compound & space group & system & method & remark & result \\
\hline
ZnCdNi$_{4}$O$_{8}$ & F-43m & - & LDA & - & density of states within about 0.4 eV of the Fermi energy 0.622 states/eV per atom; near-E$_{F}$ spin polarization 50.09 %; maximum site-projected spin moment 0.599 μB \\
CoNiSi$_{4}$ & R-3m & - & r²SCAN & - & density of states within about 0.4 eV of the Fermi energy 0.180 states/eV per atom \\
FePt$_{4}$Co$_{3}$ & P-4m2 & - & LDA & - & density of states within about 0.4 eV of the Fermi energy 1.200 states/eV per atom; near-E$_{F}$ spin polarization -38.99 %; maximum site-projected spin moment 2.777 μB \\
TiMoS$_{2}$Se$_{2}$ & P-6m2 & neutral O interstitial (O$_{\mathrm{i}}$), calculated in a cell of 24 atoms & MS2 & doubtful: the average over energy may be far from the value at the Fermi level itself, and can even change the other way & density of states within about 0.4 eV of the Fermi energy 0.218 states/eV per atom \\
Zr$_{2}$RuC & P6$_{3}$/mmc & - & PBEsol & - & density of states within about 0.4 eV of the Fermi energy 0.615 states/eV per atom \\
GeSi$_{4}$C$_{4}$Sn & R3m & substitutional B on the C site (B$_{\mathrm{C}}$) (site 3 of 4), 25% B doping & r²SCAN & - & density of states within about 0.4 eV of the Fermi energy 0.112 states/eV per atom \\
Zr$_{2}$CSe & R-3m & neutral Se-on-C antisite defect (Se$_{\mathrm{C}}$), calculated in a cell of 28 atoms & PBE & - & density of states within about 0.4 eV of the Fermi energy 0.418 states/eV per atom \\
NbW2MoS8 & P-6m2 & P substituting for S (site 1 of 4), 1 in 24 & PBE+D3(BJ) & doubtful & density of states within about 0.4 eV of the Fermi energy 0.264 states/eV per atom \\
YNb$_{6}$Sn$_{6}$ & P6/mmm & substitutional Al on the Sn site (Al$_{\mathrm{Sn}}$) (site 2 of 3), 16.7% Al doping & PBEsol & - & density of states within about 0.4 eV of the Fermi energy 0.505 states/eV per atom \\
ZrWGa$_{6}$ & C2/m & - & PW91 & - & density of states within about 0.4 eV of the Fermi energy 0.340 states/eV per atom \\
Mg$_{4}$P$_{2}$Se & P4/mmm & substitutional Cl on the Se site (Cl$_{\mathrm{Se}}$), substituted fraction x = 1/4 & PBEsol & - & density of states within about 0.4 eV of the Fermi energy 0.338 states/eV per atom \\
KNaMn2Fe2As4 & Cmm2 & - & LDA & - & density of states within about 0.4 eV of the Fermi energy 0.746 states/eV per atom; near-E$_{F}$ spin polarization -35.68 %; maximum site-projected spin moment 1.489 μB \\
Co3S4 & I41/amd & neutral O interstitial, 28-atom cell & r²SCAN & - & density of states within about 0.4 eV of the Fermi energy 0.530 states/eV per atom \\
CaBe$_{2}$Ge$_{2}$ & Cmme & - & PBE & - & density of states within about 0.4 eV of the Fermi energy 0.153 states/eV per atom \\
MgCuZn & Imma & substitutional Cd on the Mg site (Cd$_{\mathrm{Mg}}$), 12.5% Cd doping & AM05 & - & density of states within about 0.4 eV of the Fermi energy 0.240 states/eV per atom \\
Hf$_{3}$Nb$_{2}$C$_{5}$ & R-3m & substitutional Sc on the Hf site (Sc$_{\mathrm{Hf}}$) (site 1 of 2), 11.1% Sc doping & PBEsol & - & density of states within about 0.4 eV of the Fermi energy 0.278 states/eV per atom \\
TaNbN & P31m & - & LAK & - & density of states within about 0.4 eV of the Fermi energy 0.352 states/eV per atom \\
AgAl$_{6}$ & C2/m & neutral Al-on-Ag antisite defect (Al$_{\mathrm{Ag}}$), calculated in a cell of 28 atoms & r²SCAN & - & density of states within about 0.4 eV of the Fermi energy 0.334 states/eV per atom \\
Ru4GeSi & Pmn21 & - & PBEsol & - & density of states within about 0.4 eV of the Fermi energy 0.817 states/eV per atom \\
L12 HfIr$_{3}$ & - & - & LDA & - & density of states within about 0.4 eV of the Fermi energy 0.710 states/eV per atom \\
ScZr$_{3}$Si$_{4}$ & Imm2 & - & rVV10 & - & density of states within about 0.4 eV of the Fermi energy 0.395 states/eV per atom \\
LaMn2Si2 & I4/mmm & Sb substituting for Si, under -1.5% of biaxial strain in the (001) plane, 10% Sb & PBE & - & density of states within about 0.4 eV of the Fermi energy 0.585 states/eV per atom; near-E$_{F}$ spin polarization -13.57 %; total spin magnetic moment of the cell 18.54 μB; maximum site-projected spin moment 2.188 μB \\
Rb$_{2}$SbCl$_{6}$ & Fm-3m & neutral O interstitial (O$_{\mathrm{i}}$), calculated in a cell of 36 atoms & PBEsol & - & density of states within about 0.4 eV of the Fermi energy 0.185 states/eV per atom \\
TaSi$_{4}$C$_{5}$ & P3m1 & - & MS2 & - & density of states within about 0.4 eV of the Fermi energy 0.208 states/eV per atom \\